Within HSE, an O interstitial next to an O interstitial (O_i–O_i) in cubic Y2O3 (charge -1, spin 1/2, about C1 symmetry, nucleus: Y with 7 O at 2.26 to 2.36 Å, 2.26 Å from the atom with the most spin) (remark: this charge is never the stable one; the isotropic part lacks core polarization) is found to have an A_iso(⁸⁹Y) of 8.80 MHz and a ⁸⁹Y uniaxial hyperfine constant (A∥ − a_iso)/2 of -0.48 MHz.